{"formula": "rhombohedral GaAl3PSb3", "sg": "R3m", "case": "(11-20) slab, 10.6 Å film", "xc": "HSE06 hybrid DFT", "remark": "doubtful: it includes the strain energy of another functional's geometry", "γ_surf [J/m2]": 0.55}
{"formula": "tetragonal CaLa2Pd2", "sg": "P4/mbm", "case": "(100) slab, 11.9 Å film", "xc": "WC", "remark": "doubtful: it includes the strain energy of another functional's geometry", "γ_surf [J/m2]": 1.14}
{"formula": "ScAgTe2", "sg": "P-3m1", "case": "(10-10) surface, 10.8 Å film", "xc": "r2SCAN+D3(BJ)-ATM", "γ_surf [J/m2]": 0.62}
{"formula": "Nb5IrRh4", "sg": "P4/mmm", "case": "(110) surface, 6.0 Å film", "xc": "r2SCAN+D3(BJ)-ATM", "remark": "doubtful: it includes the strain energy of another functional's geometry", "γ_surf [J/m2]": 2.89}
{"formula": "tetragonal Ba4MgIn", "sg": "P4/mmm", "case": "(110) slab, 9.0 Å film", "xc": "r2SCAN meta-GGA", "γ_surf [J/m2]": 0.40}
{"formula": "alpha-nickel(II) sulfide", "case": "(10-10) slab, 8.8 Å film", "xc": "DFT-LDA", "γ_surf [J/m2]": 0.93}
{"formula": "V5RhPt4", "sg": "P4/mmm", "case": "(110) surface, 5.7 Å film", "xc": "HSE12s", "remark": "doubtful: it includes the strain energy of another functional's geometry", "γ_surf [J/m2]": 2.83}
{"formula": "rhombohedral Nb2V3Mo2", "sg": "R-3m", "case": "(10-11) slab, 3.7 Å film", "xc": "SevenNet-0 (machine-learned potential)", "γ_surf [J/m2]": 2.80}